DFT results

Formula	Space group	System	Method	Remark	Result
hexagonal YZrB4	P6/mmm, No. 191	-	SG4	-	density of states within about 0.2 eV of the Fermi level 0.240 states/eV per atom
Ir4SbAs3Te4	P1	-	HSE06	-	mean distance from Sb to its 4 nearest neighbours 2.616 Å
tetragonal Li2V2Os2SnPb	P-4m2, No. 115	-	SOGGA	-	volume 14.8 Å³/atom
orthorhombic Na3Sr2CaSb2Bi	Amm2, No. 38	(010) surface, 7.0 Å thick	HSE06	doubtful: it includes the strain energy of another functional's geometry	surface energy 0.65 J/m2
rhombohedral GaAl6As7	R3, No. 146	-	sX-LDA	-	calculated widest gap near the Fermi level 1.709 eV; calculated gap between filled and empty levels 1.709 eV
tetragonal ordered BeSe0.5Te0.5	P-4m2, No. 115	neutral Se vacancy (V(Se)), 32 atoms per supercell, pure elements as reference	HSE06	doubtful: it includes the strain energy of another functional's geometry	defect formation energy 5.36 eV
rhombohedral Pt2PdGe4	R-3m, No. 166	-	HISS	-	density of states within about 0.2 eV of the Fermi level 0.269 states/eV per atom
monoclinic Mo4SSeTe6	Cm, No. 8	neutral antisite Te on the Mo sublattice (Te(Mo)) (site 3 of 4), 24 atoms per supercell, pure elements as reference	r²SCAN+rVV10	-	defect formation energy 3.77 eV